Q: What does r²SCAN+D3(BJ) give for monoclinic GePd2S6 (space group C2/m)?
A: The V/N is 19.2 Å^3/atom.